Relaxed structures from a DFT study of P on As's site at the perfect screw dislocation in GaAs (F-43m)

They can include metastable forms and reference structures, such as a clean host or a free molecule. Learned potentials proposed many of the starting structures, and made any amorphous part.

The defect in the dipole's cell (As287Ga288P, charge +2), relaxed in r2SCAN:
576
Lattice="21.2493 -19.6576 2.0034 20.655 19.6576 -2.0062 0 0 16.0337" pbc="T T T"
Ga 30.108 10.236 -0.984
As 27.778 9.465 -0.759
Ga 13.836 6.887 -0.672
As 13.841 9.343 -0.742
As 25.458 6.2 -0.566
Ga 16.153 10.179 -0.595
Ga 23.119 10.266 -0.57
As 16.151 12.636 -0.56
Ga 25.43 13.557 -0.598
As 18.507 6.127 -0.502
Ga 20.813 6.971 -0.488
As 20.807 9.424 -0.53
As 23.113 12.72 -0.509
Ga 18.461 13.476 -0.474
Ga 18.533 3.675 -0.356
As 18.437 15.93 -0.327
Ga 20.74 16.785 -0.299
Ga 16.427 0.381 -0.039
Ga 40.732 0.404 0.025
As 20.662 19.233 -0.034
Ga 5.792 0.48 0.111
As 25.713 -3.652 0.409
Ga 14.124 -2.955 0.384
As 5.69 2.919 0.385
Ga 35.996 3.609 0.404
Ga 28.039 -2.855 0.509
As 33.663 2.733 0.542
Ga 8.005 3.69 0.623
As 11.855 -3.884 0.692
As 8.01 6.157 0.739
Ga 11.814 -6.298 0.768
As 30.399 -6.946 0.853
Ga 31.296 6.948 0.88
As 10.334 9.398 0.991
As 31.291 9.403 0.967
As 9.462 -6.97 1.113
Ga 10.329 6.933 1.069
Ga 32.698 -6.127 1.193
Ga 28.888 3.771 1.247
As 28.957 6.204 1.191
Ga 12.661 10.177 1.208
As 32.67 -3.615 1.277
As 12.726 2.782 1.334
Ga 26.612 10.282 1.285
As 15.015 6.091 1.377
Ga 24.288 7.008 1.449
As 17.321 9.381 1.426
As 24.292 9.459 1.419
As 26.616 12.74 1.359
Ga 14.976 13.453 1.426
Ga 7.043 -2.77 1.525
Ga 15.027 3.633 1.524
As 21.983 6.162 1.526
Ga 17.327 6.925 1.478
Ga 19.632 10.22 1.475
As 19.623 12.674 1.524
Ga 21.933 13.517 1.519
As 4.741 -3.642 1.581
Ga 35.017 -2.915 1.581
As 26.614 2.94 1.576
As 10.714 -0.571 1.661
As 19.705 2.852 1.684
Ga 21.999 3.71 1.667
As 21.899 15.968 1.677
As 34.835 -0.468 1.887
Ga 12.947 0.367 1.921
Ga 26.643 0.519 1.929
As 17.504 -0.453 2.03
As 24.393 -0.395 1.998
Ga 2.287 0.437 2.001
Ga 19.792 0.407 1.979
Ga 37.194 0.379 1.996
As 6.96 -0.336 2.094
As 20.011 -16.805 2.285
Ga 22.317 -15.953 2.304
As 22.206 -3.688 2.302
Ga 17.571 -2.904 2.281
Ga 24.508 -2.843 2.349
As 22.287 -13.5 2.443
As 19.926 -6.986 2.446
As 15.271 -3.754 2.405
As 37.165 2.818 2.37
Ga 4.538 3.726 2.407
Ga 17.633 -12.743 2.482
Ga 24.599 -12.667 2.52
As 17.622 -10.285 2.537
Ga 19.938 -9.444 2.492
Ga 15.281 -6.207 2.537
Ga 22.236 -6.145 2.455
As 15.31 -13.587 2.572
As 24.593 -10.208 2.553
As 26.906 -6.913 2.624
Ga 10.613 -2.916 2.611
Ga 12.969 -9.479 2.749
Ga 26.906 -9.373 2.69
As 29.248 -3.639 2.663
As 9.177 3.009 2.725
Ga 32.525 3.625 2.699
As 12.97 -7.031 2.768
Ga 29.237 -6.126 2.81
As 32.476 6.087 2.811
Ga 30.112 10.243 3.025
Ga 9.078 0.604 3.069
As 11.522 6.105 3.141
As 33.912 -7.02 3.189
Ga 8.289 -6.101 3.182
As 30.143 2.998 3.198
Ga 11.524 3.637 3.234
Ga 27.778 6.995 3.249
Ga 13.837 6.918 3.337
As 13.828 9.382 3.264
As 27.787 9.45 3.252
As 8.316 -3.633 3.359
Ga 31.541 -2.95 3.379
As 25.459 6.198 3.447
Ga 16.148 10.192 3.411
Ga 23.114 10.258 3.438
As 16.14 12.65 3.443
Ga 25.425 13.549 3.403
As 18.498 6.115 3.505
Ga 20.806 6.963 3.521
As 20.803 9.416 3.477
As 23.11 12.711 3.496
Ga 18.453 13.486 3.534
As 36.213 -3.745 3.561
Ga 3.546 -2.835 3.644
As 16.215 2.81 3.588
Ga 25.452 3.755 3.594
Ga 38.52 -2.901 3.691
As 23.168 2.889 3.692
Ga 18.522 3.66 3.653
As 18.424 15.942 3.68
Ga 20.728 16.793 3.712
As 38.444 -0.45 3.934
Ga 29.84 0.74 3.875
As 3.389 -0.397 3.987
As 20.965 -0.425 4.001
As 27.759 -0.397 4.008
Ga 16.264 0.372 3.973
Ga 23.238 0.443 3.972
Ga 40.746 0.405 3.992
As 20.636 19.241 3.984
As 13.938 -0.485 4.072
Ga 5.657 0.436 4.074
Ga 33.911 0.409 4.066
As 23.483 -16.773 4.284
Ga 18.831 -15.996 4.317
As 18.738 -3.728 4.299
Ga 21.035 -2.874 4.275
Ga 18.762 -6.182 4.444
As 25.678 -3.657 4.427
Ga 14.079 -2.929 4.39
As 5.712 2.903 4.395
Ga 36.006 3.647 4.441
As 18.801 -13.542 4.466
As 25.762 -13.478 4.531
Ga 21.117 -12.7 4.455
As 21.104 -10.244 4.499
Ga 23.419 -9.409 4.541
As 16.453 -7.024 4.527
As 23.404 -6.95 4.487
Ga 27.993 -2.862 4.549
As 31.711 -0.61 4.503
Ga 14.152 -12.766 4.625
Ga 16.459 -9.478 4.558
Ga 25.717 -6.122 4.586
As 33.691 2.805 4.628
Ga 28.076 -12.664 4.705
As 14.145 -10.316 4.701
As 28.075 -10.21 4.716
As 11.745 -3.666 4.677
Ga 7.999 3.827 4.684
Ga 11.76 -6.15 4.768
As 7.988 6.249 4.763
Ga 30.401 -9.44 4.947
As 30.411 -6.981 4.872
Ga 31.292 6.936 4.888
As 10.338 9.405 5.004
As 31.289 9.394 4.97
As 9.452 -6.953 5.128
Ga 10.334 6.945 5.077
Ga 32.764 -6.313 5.2
As 28.964 6.167 5.219
As 32.809 -3.889 5.29
Ga 12.665 10.173 5.254
Ga 26.602 10.283 5.284
As 12.72 2.732 5.372
Ga 28.921 3.72 5.358
As 15.008 6.074 5.38
As 17.318 9.378 5.428
As 24.287 9.455 5.426
As 26.601 12.734 5.365
Ga 7.062 -2.813 5.498
Ga 15.025 3.609 5.539
As 21.979 6.159 5.533
Ga 17.321 6.918 5.484
Ga 24.284 7.004 5.462
Ga 19.631 10.22 5.48
As 19.626 12.677 5.526
Ga 14.983 13.442 5.45
Ga 21.938 13.522 5.523
As 4.746 -3.657 5.581
Ga 35.084 -2.952 5.589
As 26.617 2.919 5.602
Ga 9.042 0.55 5.674
As 19.702 2.851 5.69
Ga 21.997 3.708 5.677
As 21.91 15.977 5.677
As 35.148 -0.499 5.928
As 17.501 -0.461 5.976
As 6.833 -0.393 6.025
As 24.367 -0.398 6.028
Ga 2.279 0.438 6.043
Ga 19.781 0.403 5.953
Ga 37.395 0.384 6.012
Ga 26.625 0.489 5.984
Ga 12.853 0.326 6.135
As 20.007 -16.808 6.286
Ga 22.313 -15.961 6.305
As 22.195 -3.691 6.32
Ga 17.56 -2.909 6.275
As 22.287 -13.507 6.448
As 15.263 -3.763 6.385
Ga 24.492 -2.842 6.375
As 37.203 2.816 6.375
Ga 4.534 3.724 6.388
Ga 17.638 -12.729 6.495
Ga 24.599 -12.671 6.529
Ga 19.938 -9.44 6.505
As 19.923 -6.985 6.46
Ga 15.278 -6.216 6.532
Ga 22.232 -6.147 6.469
As 15.321 -13.561 6.599
As 17.624 -10.276 6.552
As 24.586 -10.216 6.561
As 26.894 -6.944 6.627
Ga 12.963 -9.484 6.722
Ga 26.904 -9.404 6.693
As 12.96 -7.031 6.714
As 29.228 -3.688 6.652
As 9.171 2.863 6.657
Ga 29.216 -6.152 6.809
Ga 10.611 -3.018 6.824
Ga 32.436 3.652 6.767
As 32.464 6.109 6.835
As 31.692 -0.652 7.029
Ga 30.106 10.234 7.031
As 10.699 -0.594 7.084
As 11.507 6.096 7.145
Ga 8.268 -6.11 7.201
Ga 31.574 -3.082 7.205
Ga 11.479 3.633 7.21
Ga 27.762 7.022 7.241
As 27.776 9.465 7.247
As 33.915 -7.029 7.27
As 30.128 2.849 7.302
Ga 13.836 6.885 7.344
As 13.841 9.34 7.275
As 8.273 -3.655 7.398
Ga 16.153 10.176 7.421
Ga 23.117 10.268 7.446
Ga 25.428 13.56 7.414
As 18.505 6.126 7.514
As 25.456 6.19 7.453
Ga 20.812 6.971 7.529
As 20.805 9.425 7.486
As 16.153 12.632 7.455
As 23.111 12.722 7.506
Ga 18.462 13.476 7.543
As 36.221 -3.76 7.6
Ga 3.56 -2.825 7.645
As 16.238 2.817 7.604
Ga 25.458 3.742 7.616
Ga 38.522 -2.907 7.716
As 23.162 2.89 7.702
Ga 18.532 3.674 7.661
As 18.441 15.93 7.69
Ga 20.742 16.786 7.718
Ga 33.85 0.337 7.872
As 38.464 -0.459 8.009
As 3.484 -0.382 8
As 20.912 -0.422 8.013
As 27.78 -0.399 8.007
Ga 16.43 0.381 7.976
Ga 23.191 0.444 7.984
Ga 40.746 0.405 8.034
As 20.663 19.234 7.984
As 14.19 -0.506 8.059
Ga 5.79 0.48 8.127
As 23.476 -16.77 8.294
Ga 18.849 -15.984 8.328
As 18.717 -3.723 8.307
Ga 21.014 -2.871 8.283
Ga 29.99 0.549 8.338
As 25.689 -3.668 8.429
Ga 14.124 -2.956 8.4
As 5.689 2.919 8.402
Ga 35.996 3.621 8.431
As 18.813 -13.535 8.473
As 25.765 -13.478 8.542
Ga 21.124 -12.697 8.461
As 21.108 -10.243 8.507
As 16.439 -7.015 8.538
As 23.407 -6.953 8.495
Ga 18.75 -6.177 8.453
Ga 27.996 -2.825 8.529
Ga 14.139 -12.741 8.642
Ga 16.45 -9.47 8.57
Ga 23.421 -9.409 8.55
Ga 25.719 -6.125 8.59
As 33.684 2.741 8.596
Ga 8.005 3.688 8.64
Ga 28.072 -12.643 8.75
As 14.126 -10.282 8.712
As 28.075 -10.192 8.742
As 11.856 -3.884 8.708
Ga 11.813 -6.299 8.783
As 8.009 6.155 8.757
As 30.406 -6.964 8.878
Ga 31.286 6.967 8.901
Ga 30.408 -9.432 8.962
As 10.336 9.391 9.012
As 31.293 9.419 8.985
As 9.461 -6.971 9.127
Ga 10.329 6.928 9.088
Ga 32.72 -6.186 9.229
As 28.943 6.251 9.212
Ga 12.666 10.159 9.237
As 32.72 -3.703 9.328
Ga 28.941 3.83 9.278
Ga 26.608 10.291 9.292
As 12.726 2.782 9.351
As 15.015 6.091 9.395
As 17.321 9.38 9.444
As 24.291 9.463 9.432
As 26.615 12.747 9.369
Ga 14.984 13.439 9.448
Ga 7.042 -2.769 9.54
Ga 15.027 3.633 9.542
As 21.982 6.163 9.542
Ga 17.327 6.924 9.495
Ga 24.288 7.011 9.463
Ga 19.632 10.22 9.492
As 19.623 12.675 9.542
Ga 21.933 13.518 9.536
As 4.739 -3.64 9.595
Ga 35.048 -2.94 9.6
As 26.657 2.911 9.596
As 10.715 -0.571 9.676
As 19.703 2.854 9.704
Ga 21.997 3.71 9.687
As 21.898 15.969 9.696
As 34.933 -0.49 9.911
Ga 12.948 0.367 9.938
Ga 26.605 0.45 9.95
As 24.344 -0.396 10.022
Ga 2.288 0.438 10.019
Ga 19.784 0.409 10.006
Ga 37.253 0.379 10.014
As 17.498 -0.453 10.052
As 6.958 -0.335 10.111
As 20.016 -16.804 10.299
Ga 22.32 -15.952 10.319
As 22.191 -3.693 10.318
Ga 17.569 -2.903 10.3
As 15.27 -3.751 10.423
Ga 24.486 -2.839 10.362
As 37.187 2.819 10.381
Ga 4.538 3.727 10.424
As 22.288 -13.499 10.459
Ga 17.636 -12.737 10.5
Ga 24.6 -12.666 10.536
Ga 19.937 -9.443 10.51
As 19.922 -6.988 10.463
Ga 22.23 -6.147 10.472
As 15.317 -13.577 10.594
As 17.623 -10.282 10.555
As 24.593 -10.207 10.57
As 26.908 -6.913 10.636
Ga 15.282 -6.204 10.555
Ga 10.614 -2.915 10.627
Ga 26.906 -9.372 10.706
As 29.265 -3.635 10.653
As 9.176 3.008 10.742
Ga 32.487 3.66 10.718
Ga 12.97 -9.471 10.766
As 12.971 -7.025 10.785
Ga 29.236 -6.113 10.818
As 32.485 6.117 10.827
Ga 30.031 0.615 10.932
Ga 30.112 10.259 11.04
Ga 9.077 0.603 11.086
As 33.923 -7.045 11.23
Ga 8.29 -6.098 11.196
As 30.138 3.024 11.23
As 11.522 6.103 11.16
Ga 11.524 3.635 11.252
Ga 27.764 7.041 11.254
As 13.831 9.375 11.293
As 27.78 9.485 11.267
As 8.316 -3.63 11.374
Ga 31.574 -2.958 11.371
Ga 13.839 6.913 11.359
Ga 16.15 10.188 11.432
Ga 25.427 13.548 11.42
As 18.499 6.116 11.523
As 25.461 6.201 11.458
Ga 20.807 6.964 11.537
As 20.804 9.418 11.494
Ga 23.116 10.26 11.454
As 16.143 12.645 11.469
As 23.111 12.713 11.513
As 36.228 -3.762 11.585
As 16.214 2.811 11.607
Ga 25.467 3.751 11.57
Ga 18.455 13.484 11.555
Ga 38.529 -2.907 11.713
Ga 3.546 -2.835 11.662
As 23.176 2.895 11.708
Ga 18.52 3.662 11.67
As 18.425 15.939 11.706
Ga 20.728 16.792 11.734
As 27.927 -0.329 11.936
As 38.46 -0.455 11.966
As 3.387 -0.397 12.006
As 20.965 -0.42 12.031
Ga 16.262 0.374 11.995
Ga 33.962 0.38 12.038
Ga 40.756 0.405 12.018
Ga 23.237 0.451 11.999
As 20.636 19.24 12.012
As 13.937 -0.483 12.091
Ga 5.656 0.436 12.092
As 23.484 -16.772 12.301
Ga 18.845 -15.991 12.333
As 18.74 -3.724 12.319
Ga 21.037 -2.87 12.294
As 31.733 -0.583 12.272
As 25.69 -3.643 12.423
Ga 14.08 -2.926 12.409
As 5.711 2.904 12.412
Ga 36.022 3.651 12.444
As 18.809 -13.538 12.482
As 25.763 -13.477 12.548
Ga 21.123 -12.695 12.472
As 21.109 -10.239 12.516
As 16.457 -7.017 12.545
As 23.412 -6.942 12.501
Ga 18.765 -6.178 12.462
Ga 27.985 -2.773 12.484
Ga 14.158 -12.75 12.641
Ga 16.465 -9.47 12.576
Ga 23.423 -9.402 12.557
Ga 25.725 -6.106 12.594
As 33.716 2.795 12.597
Ga 28.076 -12.662 12.722
As 14.151 -10.303 12.719
As 28.075 -10.208 12.732
As 11.747 -3.661 12.695
Ga 7.999 3.828 12.701
Ga 11.762 -6.143 12.785
As 7.988 6.251 12.78
As 30.409 -6.977 12.881
Ga 31.293 6.965 12.89
Ga 30.4 -9.436 12.963
As 10.337 9.409 13.02
As 31.293 9.416 12.986
As 9.453 -6.94 13.144
Ga 10.333 6.948 13.094
Ga 32.758 -6.312 13.225
As 28.955 6.231 13.218
As 32.804 -3.889 13.304
Ga 28.915 3.799 13.253
Ga 12.662 10.179 13.277
Ga 26.602 10.289 13.308
As 12.72 2.732 13.39
As 15.01 6.072 13.401
As 17.321 9.377 13.449
As 24.288 9.457 13.443
As 26.601 12.739 13.387
Ga 7.063 -2.812 13.515
As 21.98 6.163 13.55
Ga 17.322 6.918 13.503
Ga 24.286 7.007 13.469
Ga 19.634 10.219 13.498
As 19.628 12.676 13.546
Ga 14.979 13.445 13.471
Ga 21.941 13.521 13.542
As 4.748 -3.658 13.598
Ga 35.079 -2.971 13.601
As 26.639 2.947 13.594
Ga 15.025 3.608 13.558
Ga 9.042 0.551 13.691
As 19.703 2.854 13.707
Ga 21.997 3.712 13.684
As 21.912 15.976 13.696
As 35.146 -0.515 13.935
Ga 26.719 0.509 13.887
As 17.504 -0.458 13.998
As 6.833 -0.393 14.041
As 24.441 -0.381 14.027
Ga 19.784 0.406 13.978
Ga 37.393 0.382 14.038
Ga 2.28 0.437 14.066
Ga 12.851 0.327 14.154
As 20.014 -16.806 14.304
Ga 22.318 -15.959 14.323
As 22.216 -3.679 14.335
Ga 17.564 -2.905 14.294
As 15.266 -3.758 14.404
Ga 24.519 -2.829 14.376
As 37.206 2.815 14.385
Ga 4.535 3.726 14.406
As 22.291 -13.504 14.466
Ga 17.646 -12.723 14.51
Ga 24.602 -12.665 14.546
Ga 19.945 -9.433 14.521
As 19.933 -6.977 14.477
Ga 15.282 -6.21 14.549
Ga 22.244 -6.137 14.484
As 15.33 -13.556 14.61
As 17.631 -10.27 14.568
As 24.591 -10.209 14.577
As 26.902 -6.93 14.636
As 29.219 -3.657 14.615
Ga 12.969 -9.471 14.737
Ga 26.909 -9.392 14.707
As 12.964 -7.021 14.731
P 31.707 -0.622 14.694
As 9.171 2.864 14.674
Ga 32.516 3.677 14.698
Ga 29.222 -6.127 14.812
Ga 10.612 -3.017 14.842
As 32.472 6.126 14.831
Ga 31.535 -2.972 15.147
As 10.697 -0.593 15.103
Ga 8.269 -6.107 15.22
As 30.14 3.001 15.218
Ga 11.479 3.635 15.227
As 11.507 6.098 15.161
As 33.909 -7.019 15.293
Ga 29.871 0.634 15.337
Ga 27.767 7.022 15.261
As 8.273 -3.652 15.416
As 36.206 -3.756 15.626
As 16.239 2.816 15.622
Ga 25.448 3.755 15.588
Ga 38.511 -2.908 15.737
Ga 3.563 -2.827 15.663
As 23.163 2.892 15.711
Ga 33.773 0.334 15.815
As 38.444 -0.461 16.041
As 3.488 -0.384 16.019
As 20.946 -0.416 16.025
As 27.843 -0.399 16.038
Ga 23.238 0.447 15.983
As 14.188 -0.506 16.077
As 23.477 -16.769 16.314
Ga 18.854 -15.983 16.344
As 18.729 -3.717 16.323
Ga 21.029 -2.866 16.297
As 18.815 -13.534 16.49
Ga 21.127 -12.694 16.478
As 21.113 -10.239 16.524
As 23.417 -6.944 16.512
Ga 18.757 -6.173 16.469
As 25.766 -13.475 16.559
Ga 14.151 -12.732 16.65
Ga 16.456 -9.465 16.585
Ga 23.426 -9.403 16.567
As 16.445 -7.01 16.554
Ga 25.732 -6.117 16.603
As 14.131 -10.275 16.726
Ga 28.073 -12.638 16.766
As 28.076 -10.185 16.757
Ga 30.408 -9.419 16.975
